First-principles data

compound; case; method; remark; magnetic moment within the O's atomic spheres (at 7.75 fs) [μB]; magnetic moment within the O's atomic spheres (at 15.37 fs) [μB]; magnetic moment within the O's atomic spheres (at 25.42 fs) [μB]; magnetic moment within the O's atomic spheres (at 36.67 fs) [μB]; magnetic moment within the O's atomic spheres (at 52.91 fs) [μB]; magnetic moment within the O's atomic spheres (at 74.55 fs) [μB]
bare wurtzite ZnO(10-10); recoil ejection of O from the surface, kick 50° from the outward normal at a random open azimuth to the O atom, which has 3 O-Zn bonds to the surface and is outermost, 1.34 nm² cell at 0 K, one trajectory after a recoil of 9.661 eV; r2SCAN molecular dynamics; may be off, as the trajectory didn't conserve energy well; 0.00; 0.00; 1.02; 1.19; 1.34; 1.51